formula	space group	system	method	result	measured
beta-AuSe	C2/m	-	rev-vdW-DF2	D_calc 9.80 g/cm^3; energy above the convex hull of competing phases -29 meV atom⁻¹; DOS at the Fermi level 0.12 per eV per atom	-
Na2Ge(OH)6	R-3	-	r2SCAN+rVV10	D_calc 2.95 g/cm^3; energy above the convex hull of competing phases -11 meV atom⁻¹; E_coh 3.95 eV per atom	-
InGe2SbTe5	P3m1	-	r2SCAN+rVV10	D_calc 6.33 g/cm^3; energy above the convex hull of competing phases 48 meV atom⁻¹; E_coh 3.04 eV per atom; DOS at the Fermi level 0.33 per eV per atom	InGe2SbTe5 (trigonal, P-3m1): density 6.4356 g/cm³ (X-ray density from lattice parameters)
Ba3Ti2O7	Fmm2	-	r2SCAN	D_calc 5.96 g/cm^3; energy above the convex hull of competing phases 5 meV atom⁻¹; E_coh 6.28 eV per atom	-
CaFe₃Si₄O₁₂	P2₁	-	r2SCAN+U	D_calc 3.80 g/cm^3; energy above the convex hull of competing phases 7 meV atom⁻¹	-
FeIr	P-6m2	-	r2SCAN	D_calc 15.56 g/cm^3; energy above the convex hull of competing phases 108 meV atom⁻¹; E_coh 5.99 eV per atom; DOS at the Fermi level 0.68 per eV per atom	-
LuHgIn	P-62m	-	r2SCAN	D_calc 11.50 g/cm^3; energy above the convex hull of competing phases 46 meV atom⁻¹; DOS at the Fermi level 0.35 per eV per atom	-
Sr₂SiO₄ (strontium orthosilicate)	Imma	-	r2SCAN	D_calc 4.41 g/cm^3; energy above the convex hull of competing phases 231 meV atom⁻¹; E_coh 5.87 eV per atom	Sr2SiO4 (phase not stated): density 4.5 g/cm³
LaPdSiH	Imm2	spin polarisation off	r2SCAN	D_calc 6.52 g/cm^3; E_coh 4.55 eV per atom; DOS at the Fermi level 0.493 per eV per atom	-
Ho₂Ta₂C₃	C2/m	-	r2SCAN	D_calc 11.29 g/cm^3; energy above the convex hull of competing phases -9 meV atom⁻¹; DOS at the Fermi level 0.42 per eV per atom	-
Na4Sn2Bi5	P2/m	-	r2SCAN+rVV10	D_calc 7.26 g/cm^3; energy above the convex hull of competing phases 42 meV atom⁻¹; E_coh 2.44 eV per atom; DOS at the Fermi level 0.36 per eV per atom	-
Ta2Se	P4/nmm	-	vdW-DF3-opt2	D_calc 13.00 g/cm^3; energy above the convex hull of competing phases -10 meV atom⁻¹; DOS at the Fermi level 0.64 per eV per atom	-
Zr₅GaSn₃	P6₃/mcm	-	r2SCAN	D_calc 7.58 g/cm^3; energy above the convex hull of competing phases -62 meV atom⁻¹; E_coh 5.27 eV per atom; DOS at the Fermi level 0.63 per eV per atom	-
YCu3Cr4O12	Im-3	-	r2SCAN+U	D_calc 5.90 g/cm^3; energy above the convex hull of competing phases -18 meV atom⁻¹	-
Ti₂InN MAX phase	-	-	r2SCAN	D_calc 6.52 g/cm^3; energy above the convex hull of competing phases -52 meV atom⁻¹; E_coh 5.35 eV per atom; DOS at the Fermi level 0.54 per eV per atom	density 6.54 g/cm³ (hexagonal, X-ray density)
Sc₂TiCo₅B₂	P4/mbm	-	r2SCAN+rVV10	D_calc 6.67 g/cm^3; energy above the convex hull of competing phases 24 meV atom⁻¹; E_coh 5.57 eV per atom; DOS at the Fermi level 0.21 per eV per atom	-